DFT results

PET-MAD-S 1.6 (machine-learned potential) run on CdMg5 intermetallic in P-62m, No. 189 finished: VRH shear modulus G = 20.59 GPa, isotropic Young's modulus in the Voigt–Reuss–Hill (VRH) scheme = 52.86 GPa, elastic constant C11 = 66.56 GPa, elastic constant C12 = 31.37 GPa, elastic constant C13 = 24.33 GPa, elastic constant C33 = 73.73 GPa
GGA-PBEsol run on LaGeNbO6 in P-31c, No. 163 finished: elastic constant C33 = 174.2 GPa, elastic constant C44 = 54.69 GPa, νH = 0.336, speed of sound (longitudinal, polycrystalline) = 6.255 km s⁻¹, shear sound speed (polycrystalline) = 3.107 km s⁻¹, Debye temperature derived from elastic moduli = 440.3 K
HSE run on Ba5N4 in Cmce finished: calculated Eg = 0.99 eV
LDA run on CO2 in P42/mnm, No. 136, at 4 GPa finished: calculated Eg = 6.38 eV
HSE06+D3 run on AlAsSiS in P3m1, -0.5% biaxial strain in the (0001) plane finished: out-of-plane strain ε⊥ for the (0001) orientation = 0.326 %
r²SCAN run on Pb3ZnS2Se2 in P3m1, No. 156 finished: cell volume per atom = 31.8 A^3/atom
GGA-PBEsol run on NbW3Mo intermetallic in Fmm2, No. 42, uniaxial strain ∥ [010]: +1% finished: electronic density of states near the Fermi level (within about 0.2 eV) = 0.451 states/eV per atom, longitudinal stress in uniaxial tension (+) or compression (−) = 3.210 GPa
vdW-DF2 run on Ni6CuAgAl4 in I4/mmm finished: cell volume per atom = 13.4 A^3/atom
TM run on Y5Ti3N8 (yttrium titanium nitride) in R-3m, No. 166, C2/m-type order, 50% pairs of dissimilar atoms finished: electronic density of states near the Fermi level (within about 0.4 eV) = 0.277 states/eV per atom
PET-MAD-S 1.6 (machine-learned potential) run on Cs2PdMgBr6 (cesium palladium magnesium bromide) in I4/mmm, No. 139 finished: ΔEf = -1.56 eV per atom
HISS run on Y5ScRh3Pd3 intermetallic in Imm2, No. 44 finished: calculated Eg = 0.00 eV
MACE-MPA-0 (machine-learned potential) run on Mg2Ni2Al intermetallic in Immm, No. 71 finished: ΔEf = -0.32 eV per atom
HSE run on CeNi intermetallic in Pm-3m, No. 221 finished: electronic density of states near the Fermi level (within about 0.2 eV) = 1.357 states/eV per atom, average electron speed at the Fermi level = 3.335 10⁵ m/s, energy relative to the Cmcm phase = 151.8 meV/atom
LAK run on Co2FeB2 (cobalt iron boride) in P4/mbm, No. 127 (remark: doubtful: it relaxed to a cell whose proportions differ from the given one's by over 8%) finished: ΔEf = -0.03 eV per atom
r²SCAN run on NbSi6C3Ge4 in R3m, No. 160 finished: cell volume per atom = 16.6 A^3/atom
optB88-vdW run on TaPt intermetallic in Pmma, No. 51 finished: lowest optical phonon frequency at Γ (imaginary shown as negative) = 62.24 1/cm
LDA run on PbB2ZrO6 in R-3, No. 148 finished: cell volume per atom = 11.9 A^3/atom
GGA-PBEsol run on Ta2Ir intermetallic in I4/mmm, No. 139, uniaxial strain ∥ [001]: -1% finished: cell volume per atom = 16.5 A^3/atom
r²SCAN run on Li3NpS4 in C2/c finished: calculated Eg = 0.54 eV
PBEsol+SOC run on Ba2SrRuO6 (barium strontium ruthenium oxide) in R-3, No. 148 finished: electronic density of states near the Fermi level (within about 0.2 eV) = 0.553 states/eV per atom, highest spin moment of any atom = 1.217 μB, largest orbital moment magnitude on any atom = 0.083 μB
r²SCAN run on W2Zr3N5 in P-6m2 finished: electronic density of states near the Fermi level (within about 0.2 eV) = 0.241 states/eV per atom
r²SCAN run on NbCr3Al2C2 (niobium chromium aluminum carbide) in P3m1, No. 156, under biaxial strain of -2% in the (0001) plane finished: lattice parameter along the a axis = 2.846 Å, lattice parameter c = 13.14 Å, mass density = 5.886 g/cm^3, average nearest-neighbour interatomic distance = 2.147 Å, minimum first-shell distance around C = 1.928 Å, longest C–X distance (X = first-shell neighbor) = 2.172 Å
GFN1-xTB (tight binding) run on Pb5Sn2Te7 (lead tin telluride) in Immm, No. 71 (remark: without LO-TO splitting) finished: top zone-centre optical mode = 193 1/cm
MACE-MPA-0 (machine-learned potential) run on Rh5Fe intermetallic in P4/mmm, No. 123, at 10 GPa (remark: not the ground state) finished: cell volume per atom = 13.4 A^3/atom